According to WC, the tetragonal Ti2MnIn(110) surface (space group P4/mmm) (t_film = 8.5 Å) (remark: doubtful: it includes the strain energy of another functional's geometry) has a surface formation energy of 1.94 J m⁻².

According to HISS+SOC, the tetragonal PdCu3(100) surface (space group I4/mmm) (t_film = 3.7 Å) (remark: doubtful: it includes the strain energy of another functional's geometry) has a surface formation energy of 1.49 J m⁻².

At the rMS-RPBEl level, the tetragonal RhCo2Ni(110) surface (space group P4mm) (t_film = 7.2 Å) (remark: doubtful: it includes the strain energy of another functional's geometry) shows a surface formation energy of 2.23 J m⁻².

At the r²SCAN level, the (10-10) face of hexagonal TaAs (tantalum arsenide) (space group P6_3/mmc) (t_film = 11.6 Å) shows a surface formation energy of 1.58 J m⁻².

At the r²SCAN level, the tetragonal Na2AgAsS4(100) surface (space group I-4) (t_film = 10.5 Å) shows a surface formation energy of 0.21 J m⁻².

According to PET-OMat-S (machine-learned potential), the trigonal HfTa3C2As2(11-20) surface (space group P3m1) (t_film = 5.0 Å) has a surface formation energy of 2.05 J m⁻².

According to r2SCAN+SOC, the orthorhombic CsBi2F7(100) surface (space group Cmmm) (t_film = 7.3 Å) (remark: doubtful: it includes the strain energy of another functional's geometry) has a surface formation energy of 0.28 J m⁻².

According to PET-MAD-S 1.6 (machine-learned potential), the hexagonal ZrTiSn(10-10) surface (space group P-62m) (t_film = 12.9 Å) has a surface formation energy of 1.93 J m⁻².

At the HISS level, the (10-11) face of rhombohedral Sc2Te3 (scandium(III) telluride) (space group R-3c) (t_film = 8.9 Å) (remark: doubtful: it includes the strain energy of another functional's geometry) shows a surface formation energy of 0.75 J m⁻².

According to r²SCAN, the (10-10) surface of ZrCuAl (space group P-62m) (5.7 Å film) has a surface formation energy of 2.21 J m⁻².

According to r²SCAN, the tetragonal BaIr2BAs(100) surface (space group I4mm) (t_film = 7.9 Å) has a surface formation energy of 1.23 J m⁻².

According to PBEsol, the (10-10) surface of YCu3Ga2 (space group P63/mmc) (10.6 Å film) has a surface formation energy of 1.70 J m⁻².